formula  space group  system  method  remark  result
tetragonal Nb5Mn2  I4/mmm, tetragonal  -  SevenNet-0 (machine-learned potential)  -  shear modulus (Hill average) 24.71 GPa; Young's modulus (Hill average) 70.96 GPa; elastic constant C11 213.1 GPa; elastic constant C12 179.9 GPa; elastic constant C13 172.1 GPa; elastic constant C33 191.1 GPa
monoclinic Cu7Pd3  C2/m, monoclinic  -  MACE-MPA-0 (machine-learned potential)  -  shear modulus (Hill average) 53.46 GPa; Young's modulus (Hill average) 142.5 GPa; Poisson's ratio (Hill average) 0.333; longitudinal speed of sound in a polycrystal 4.691 km/s; transverse speed of sound in a polycrystal 2.350 km/s; elastic Debye temperature 332.8 K
rhombohedral SbCr2AlO6  R3, rhombohedral  -  r²SCAN  -  shear modulus (Hill average) 84.10 GPa; Young's modulus (Hill average) 221.3 GPa; elastic constant C11 334.8 GPa; elastic constant C12 167.7 GPa; elastic constant C13 143.6 GPa; elastic constant C33 249.0 GPa
cubic trilithium tantalate  I-43m, cubic  -  r²SCAN  -  shear modulus (Hill average) 68.23 GPa; Young's modulus (Hill average) 168.8 GPa; elastic constant C11 164.6 GPa; elastic constant C12 77.84 GPa; elastic constant C44 92.44 GPa
trigonal Cu4Pt3Ta3  P3m1, trigonal  -  MACE-MPA-0 (machine-learned potential)  -  shear modulus (Hill average) 46.81 GPa; Young's modulus (Hill average) 129.1 GPa; elastic constant C11 259.2 GPa; elastic constant C12 182.4 GPa; elastic constant C13 108.5 GPa; elastic constant C33 282.3 GPa
LuInOSe2  P4/nmm  -  MACE-MPA-0 (machine-learned potential)  -  shear modulus (Hill average) 26.21 GPa; Young's modulus (Hill average) 69.69 GPa; Poisson's ratio (Hill average) 0.330; longitudinal speed of sound in a polycrystal 3.777 km/s; transverse speed of sound in a polycrystal 1.904 km/s; elastic Debye temperature 229.3 K
tetragonal PbAg4Au4  I4/mmm, tetragonal  -  MACE-MPA-0 (machine-learned potential)  -  shear modulus (Hill average) 14.98 GPa; Young's modulus (Hill average) 42.31 GPa; elastic constant C11 93.34 GPa; elastic constant C12 67.94 GPa; elastic constant C13 76.55 GPa; elastic constant C33 99.10 GPa
tetragonal CdGaFe6  P4/mmm, tetragonal  -  PET-OMat-S (machine-learned potential)  doubtful: the cell is unstable against strain in DFT  shear modulus (Hill average) 51.97 GPa; Young's modulus (Hill average) 137.4 GPa; elastic constant C11 158.8 GPa; elastic constant C12 114.4 GPa; elastic constant C13 115.5 GPa; elastic constant C33 150.7 GPa
monoclinic Ni6Pd4Co3Fe  Pm, monoclinic  -  SevenNet-l3i5 (machine-learned potential)  -  shear modulus (Hill average) 57.71 GPa; Young's modulus (Hill average) 155.2 GPa; Poisson's ratio (Hill average) 0.345; longitudinal speed of sound in a polycrystal 5.064 km/s; transverse speed of sound in a polycrystal 2.462 km/s; elastic Debye temperature 354.1 K
trigonal ordered Hg0.25Mg0.75S0.75Te0.25  P3m1, trigonal  -  GGA-PBEsol  -  shear modulus (Hill average) 14.23 GPa; Young's modulus (Hill average) 39.03 GPa; elastic constant C11 73.25 GPa; elastic constant C12 43.68 GPa; elastic constant C13 37.26 GPa; elastic constant C33 74.25 GPa
rhombohedral ordered Rb1.5KLi0.5As  R-3m, rhombohedral  in the Rb3K2LiSb2 lattice  PET-OMat-S+D3(BJ) (machine-learned potential)  -  shear modulus (Hill average) 5.46 GPa; Young's modulus (Hill average) 13.32 GPa; elastic constant C11 18.11 GPa; elastic constant C12 6.03 GPa; elastic constant C13 1.05 GPa; elastic constant C33 19.13 GPa
cubic Bi2Na  Fd-3m, cubic  -  MACE-MPA-0 (machine-learned potential)  -  shear modulus (Hill average) 7.14 GPa; Young's modulus (Hill average) 19.88 GPa; elastic constant C11 36.16 GPa; elastic constant C12 27.82 GPa; elastic constant C44 10.24 GPa; Poisson's ratio (Hill average) 0.392